NiSrGe₃ (I4mm) / DFT (r2SCAN) / net spin moment: 0.0 Bohr magnetons per atom